DFT results

| compound | symmetry | case | functional | remark | result |
|---|---|---|---|---|---|
| Mo(cyclo[CCHCHCHCHCH]) adsorbed on Si-terminated tetragonal MoSi2(112) precovered with 9.7 Si per nm² | - | periodic surface cell of 1.24 square nanometres | rev-vdW-DF2 | the surface itself rearranges; the layer rearranges into a lower form than its reference | Bader charge on the adsorbate (net) -0.46 e; ΔΦ$_{ads}$ -0.37 eV; highest harmonic vibrational frequency of the adsorbate 3096 cm^-1 |
| a free-standing (100) film of 5 cation layers cut from polar orthorhombic (Pca21) ZrO2 | - | polar axis c, bare | r2SCAN+rVV10 | not checked against measurements; it may have no barrier to the lower form; only metastable | layer-averaged bond length for cation layer 1 (layer 1 outermost, both faces averaged) 2.053 angstrom; layer-averaged bond length for cation layer 2 (layer 1 outermost, both faces averaged) 2.112 angstrom; layer-averaged bond length for cation layer 3 (layer 1 outermost, both faces averaged) 2.123 angstrom |
| a-Al$_{2}$O$_{3}$/a-InGaZnO$_{4}$ stack | - | Al atom (bonded to 3 O at 1.76 to 1.78 Å and 1 N at 1.82 Å; bonded to the added N; 0.5 Å into the amorphous Al2O3 from the interface) at an O vacancy with added NH (charge 0; 1.2 Å into the amorphous InGaZnO4 from the interface) in a stack | HSE06 ΔSCF | atoms' shifts narrowly missed their lab check; one small model of the interface; the frozen core made Al's shifts 12% off in test molecules | ΔE$_{B}$(Al 2p) relative to the same atom in the defect-free system -0.22 eV |
| dissociation of adsorbed AlH$_{2}$Cl into AlHCl* and H* on Al-terminated θ-CuAl$_{2}$(001) | - | - | optB88-vdW//rev-vdW-DF2 | the same calculation in rev-vdW-DF2 missed its lab check | energy barrier for the surface reaction from the adsorbed initial state 0.32 eV; transition-state energy relative to the gas-phase reactant -1.41 eV |
| gaseous In(NCO)2 | - | name: bis(isocyanato)indium | ωB97M-V//ωB97X-D3(BJ) | - | energy change of the cation on relaxation from the neutral geometry -1.04 eV; E(anion//anion) − E(anion//neutral) -0.64 eV |
| reaction Ti(CH3CH(CH3)O)4* + H* → Ti(CH3CH(CH3)O)3* + CH3CH(CH3)OH* on N/Ti-terminated TiN(100) | - | - | RPBE//rev-vdW-DF2 | the saddle is only one stage's, and another may be higher; DFT didn't follow the whole path | E$_{a}$ relative to separately adsorbed reactants 1.14 eV |
| aqueous cleavage of the Si-H bond of Si(OSiH3)(SiH3)(OH)-H (a cluster model of silicon with oxygen) by OH⁻ | - | associative pathway, 3 additional explicit waters, etchant concentration 1 mol/L | ωB97M-V/C-PCM//B3LYP-D4 | this method missed its lab check; in ωB97M-V/SMD it lies below a neighboring minimum, so is no barrier from that side | Gibbs energy ΔG of transition state 3 (hydrogen transfer step) with respect to infinitely separated reactants at 25 °C 2.6 kJ/mol |
| amorphous TiO$_{2}$ film surface with an areal OH density of 4.1/nm² | - | reaction HfCl4 → HfCl3* + Cl*, 1.46 nm² slab cell, gas phase at 10 Pa | transition-state theory on optB88-vdW//r2SCAN+rVV10 | r2SCAN+rVV10 missed its lab check on sticking probabilities; one patch of a glass that a learned potential made | base-10 logarithm of the unimolecular rate constant from the adsorbed state in s⁻¹ at 250 °C 6.2 |
| a-Si$_{3}$N$_{4}$ | - | reaction Si-N + NH3 → Si-NH2 + H-N of one molecule with one Si-N bond, before the molecule arrives at one representative 1.74 Å Si–N bond, attacked Si coordinated by 4 N, leaving N by 3 Si at 118° and 124° to that bond | r2SCAN+rVV10 | a learned potential made the glass | QTAIM charge of the attacked Si center 3.08 e; Bader charge on the leaving N atom -2.31 e |
| clean copper (111) surface | - | ordered monolayer of the carboxylic acid C3H6O2 (R-COOH → RCOO* + ½ H2, R = ethyl), areal density 5.21 nm⁻², 2-molecule supercell | r2SCAN+rVV10 on rev-vdW-DF2 geometries | not checked against measurements | monolayer formation energy per molecule from the uncoated substrate and the vapor (negative values favorable) -0.93 eV; bare-surface work function Φ$_{0}$ 4.95 eV |
| a Si dangling bond (backed by two O and one Si) with added NH2 near the interface of SiO2 on Si(110) | - | 1.4 Å into the amorphous SiO2 from interface 1 | r2SCAN meta-GGA | one site in one model; the site was built around H, so may be tight; a lower structure may be missing; not checked against measurements | passivation reaction energy (negative if exothermic) exchanging atoms with N2 molecules and H2 molecules (Fermi level at mid-gap of Si) -2.92 eV; defect passivation energy with NH$_{3}$ as the reactant and 1/2 H$_{2}$ as the byproduct (Fermi energy at the center of the silicon bandgap, negative if exothermic) -1.93 eV |
| the gas-phase dissociative ionization e⁻ + ZnCl2(py) → ZnCl(py)⁺ + Cl + 2 e⁻ | - | py: pyridine | r2SCAN-D4//ωB97X-D3(BJ) | not checked against measurements | 0 K thermochemical threshold energy 10.38 eV |
| InAl7N8 | Cm | O on N's site, an ordered alloy, on the 4b site with 3 Al + 1 In neighbours at a mean 1.92 Å | r2SCAN with HSE06 band edges | a further charge may be stable; this method missed its lab check | most positive stable charge state 1 e; lowest stable charge state 0.00 e |
| amorphous In-Ga-Zn oxide (In:Ga:Zn = 2:1:1) | - | O atom (bonded to 1 In, 1 Ga and 1 Zn at 1.82 to 2.08 Å) (the higher in coupling of 2 such), defect-free, quenched sample 2 | LAK on r2SCAN geometries | such values missed their lab check; a learned potential made the glass | oxygen-17 quadrupolar coupling C_Q 4.31 MHz |
| zincblende BP | F$\bar{4}$3m | substitutional nickel on the boron site, μ$_{i}$ = μ$_{i}$(pure element) for every species | r2SCAN with HSE06 band edges | not checked against measurements | defect formation enthalpy with the Fermi energy at midgap 2.72 eV; energetically most favorable charge state, Fermi level halfway between VBM and CBM 0.00 e |
| reaction IF$_{2}$⁺(g) → IF(g) + F⁺(g) | - | - | ωB97M-V//ωB97X-D3(BJ) | not checked against measurements | E$_{diss}$ at 0 K 9.62 eV |
| bare a-InGaZnO$_{4}$ slab | - | etch step HBr(g) → Br (on 2 Zn) + H (on 1 O) (HBr splitting its H-Br bond, starting over In and O), in-plane supercell area: 1.16 nm2 | ωB97M-V//r2SCAN+rVV10 | not checked against measurements; one patch of a glass that a learned potential made | ΔE$_{rxn}$ (separated reactants → product) -2.86 eV |
| amorphous SiO$_{2}$ film surface with an areal OH density of 4.1/nm² | - | reaction [C2H3O2]* + MoO2Br2 → Br* + [C2H3O2]MoO2Br at a full inhibitor layer of acetic acid (bound by AcOH + OH* → C2H3O2* + H2O; 3.4 per nm²), 1.45 nm² periodic slab model | r2SCAN+rVV10 | an unconfirmed saddle; one patch of a glass that a learned potential made; the slab has a lower form | Bader net atomic charge of the reacting Si at the saddle point 3.30 e; Bader net atomic charge of the reacting O at the saddle point -1.32 e; Bader net atomic charge of the reacting Mo at the saddle point 2.46 e; Bader net atomic charge of the reacting Br at the saddle point -0.54 e |
| gaseous InCl(OH)⁻ | - | singlet, anion of: chloro(hydroxo)indium | ωB97X-D3(BJ) | - | harmonic vibrational wavenumber (mode 1 of 6, in increasing order) 130 cm^-1; harmonic vibrational wavenumber (mode 2 of 6, in increasing order) 215 cm^-1; harmonic vibrational wavenumber (mode 3 of 6, in increasing order) 417 cm^-1; harmonic vibrational wavenumber (mode 4 of 6, in increasing order) 471 cm^-1; harmonic vibrational wavenumber (mode 5 of 6, in increasing order) 707 cm^-1; harmonic vibrational wavenumber (mode 6 of 6, in increasing order) 3863 cm^-1 |
| SnO2 (P42/mnm) with Nb on 6.25% of the Sn sites (1.7×10²¹ cm⁻³) | - | periodic array of neutral dopants, at the undoped r2SCAN lattice, no spin-orbit coupling | r2SCAN meta-GGA | not checked against measurements; dopant states pin the Fermi level, so the carrier count is an estimate | penetration of the Fermi level into the rigid conduction band of the undoped host filled with as many electrons 0.658 eV; rigid-band DOS at E$_{F}$ of the host at the same n-type carrier concentration 8.8e+20 per eV per cm³ |
| GeSi$_{3}$ | P$\bar{4}$m2 | substitutional tin on the germanium site, ordered alloy, chemical potentials referenced to the elemental phases | rev-vdW-DF2 with HSE06 band edges | not checked against measurements | defect formation enthalpy with the Fermi energy at midgap 0.61 eV; energetically most favorable charge state, Fermi level halfway between VBM and CBM 0.00 e |
| Lu$_{2}$Ni$_{12}$As$_{7}$ | P$\bar{6}$ | after r2SCAN structural relaxation | r2SCAN + Boltzmann transport with a constant mean free path | this method missed its lab check; so anisotropic that a polycrystal's value can lie far from the mean | weak-field ordinary Hall coefficient at 295 K with the magnetic field along the a axis 5.08 ×10⁻¹⁰ m³/C; ordinary Hall coefficient R$_{0}$ in the low-field limit (T = 295 K, H ∥ c, negative for electrons) 16.2 ×10⁻¹⁰ m³/C; direction-averaged ordinary low-field Hall coefficient R$_{H}$ at 295 K (negative for electrons) 8.80 ×10⁻¹⁰ m³/C |
| the gas-phase dissociative electron attachment e⁻ + MnBr(CO) → MnBr⁻ + CO | - | - | CCSD(T)//ωB97X-D3(BJ) | not checked against measurements; spin-contaminated | 0 K thermochemical threshold energy -1.11 eV |
| wurtzite GaN | - | gallium antisite on the nitrogen site, charge +1, spin 3/2, about C3v symmetry, nucleus: N with 4 Ga at 1.92 to 1.96 Å, 3.26 Å from the atom with the most spin, mean of 9 alike | r2SCAN on HSE06 geometries | - | ¹⁴N quadrupole coupling constant e²qQ/h 0.45 MHz; Voronoi spin population of the atom 0.077 electrons |
| the reaction CH2CHCH* → CHCHCH* + H* on Al/Ir-terminated IrAl(110) | - | - | harmonic transition-state theory on optB88-vdW//rev-vdW-DF2 | the same calculation in rev-vdW-DF2 missed its lab check on barriers | lg(k$_{fwd}$/s⁻¹) at 200 °C 9.7; lg(k$_{fwd}$/s⁻¹) at 300 °C 10.3; lg(k$_{fwd}$/s⁻¹) at 400 °C 10.8; log10 of the reverse rate constant in s⁻¹ at 300 °C, per site at unit coverages 5.3 |
| tetragonal (P42/nmc) HfO2 with Al on 6.25% of the cation sites and Ta on 6.25% of the cation sites | - | stress-free, one quasi-random Hf28Al2Ta2O64 cell | HSE06 hybrid DFT | not checked against measurements; the tetragonal cell is distorted, and is tetragonal only on average | average high-frequency dielectric constant ε$_{∞}$ 4.32 |
| Gd-doped, O-deficient tetragonal ZrO$_{2}$ (P42/nmc) with Gd on 6.25% of cation sites and compensating vacancies on 1.56% of O sites | - | epitaxially strained to the (111) plane of the polar phase at 0% biaxial strain, in its own lowest-energy orientation, single Zr$_{30}$Gd$_{2}$O$_{63}$ SQS | r2SCAN meta-GGA | the same calculation in r2SCAN+rVV10 missed its lab check | total energy difference with respect to the Pca2_1 ferroelectric film 6.0 meV per formula unit |
| gaseous Rh(C2H5)ClI(CO) | - | - | ωB97X-D3(BJ) | - | dipole moment 2.72 D |
| clean NiAl(110) slab | - | Ge atom (in GeH3; bonded to 3 H, and to 2 Ni of the surface) of reacted GeH4 (split into GeH3 (on Ni) and H (on Ni)), adsorbed at an areal density of 1.08/nm² | RPBE ΔSCF on r2SCAN+rVV10 geometries | not checked against measurements; a 3p hole stands in for the 3d one; other products may be lower | shift in Ge 3d5/2 core ionisation energy (binding energy plus adsorbate-free surface work function) relative to germanium attached to 4 H in GeH$_{4}$ gas -2.68 eV |
| pristine Ru(0001) | - | reaction Ru(EtCp)2 → C14H17Ru* + H* (by C-H scission; Ru(EtCp)2 = bis(ethylcyclopentadienyl)ruthenium) at a full inhibitor layer of acetic acid (bound by AcOH → C2H3O2* + ½ H2; 7.6 per nm²), 1.57 nm² periodic slab model | optB88-vdW//r2SCAN+rVV10 | not checked against measurements; from a constrained structure, not a true saddle; the inhibitors move aside, over an unknown barrier | transition-state level, with the zero of energy at the separated reactants 3.35 eV; barrier height measured from the adsorbed state 3.98 eV; shift of the transition-state energy by the inhibitor, inhibited less uninhibited surface, each at its best site 5.02 eV |
| wurtzite Al$_{0.75}$Sc$_{0.25}$N with 16.7% La on the cation sublattice | - | (0001) growth plane, +3% biaxial strain, one quasi-random Al$_{28}$Sc$_{12}$La$_{8}$N$_{48}$ simulation cell, free of domain walls | DFT-LDA | the same calculation in r2SCAN+rVV10 missed its lab check | clamped-film piezoelectric coefficient d$_{33}$,f along the film normal 20.81 pm/V |
| aqueous cleavage of the Si-O bond of SiF2-O in the ring SiF2O(SiH2O)3 (a cluster model of SiO2) by F⁻ | - | associative pathway, 3 additional explicit waters, etchant concentration 1 mol/L | LC-ωPBE-D3(BJ)/SMD//B3LYP-D4 | this method missed its lab check | G$_{rel}$ of the 4th TS (Si–O bond-breaking step, 25 °C, separated reactants as reference) 29.5 kJ/mol; free energy of the product complex with respect to the isolated reactants at 25 °C -1.0 kJ/mol |